SCAN+rVV10 predicts that rhombohedral HfTeH<sub>2</sub> (space group R-3m) (keeping the HfSeH<sub>2</sub> lattice) has a calculated band gap of 0.0 eV.
Stillinger-Weber (force field) predicts that rhombohedral HgCd<sub>4</sub>SeTe<sub>4</sub> (space group R3m) (+1.5% equibiaxial strain in (0001), other strain components zero) has a strain energy per atom of 4.759 meV/atom and an average in-plane stress (σ<sub>xx</sub> + σ<sub>yy</sub>)/2 (tensile > 0) of 1.511 GPa.